crystal; space group; method; remark; result
Ni6Au2SnPb11; No. 6; PET-OMat-S (machine-learned potential); -; "GH 22.03 GPa; isotropic Young's modulus in the Voigt–Reuss–Hill (VRH) scheme 59.27 GPa; highest Γ-point phonon frequency of the simulation cell 163.6 cm^-1; ΔE_mix vs. R-3m Ni3AuSn6 and R-3m Ni3AuPb6 1.183 meV per atom; Poisson's ratio νH in the Hill approximation 0.345; longitudinal sound speed in the polycrystalline material 2.874 km s⁻¹"
Ta6Ag3Au; Amm2; EAM (force field); doubtful: it relaxed to a cell whose proportions differ from the given one's by over 8%; "GH 45.79 GPa; isotropic Young's modulus in the Voigt–Reuss–Hill (VRH) scheme 124.2 GPa; highest Γ-point phonon frequency of the simulation cell 164.8 cm^-1; ΔE_mix vs. I4/mmm Ta3Ag2 and I4/mmm Ta3Au2 -5.406 meV per atom; Poisson's ratio νH in the Hill approximation 0.356; longitudinal sound speed in the polycrystalline material 3.746 km s⁻¹"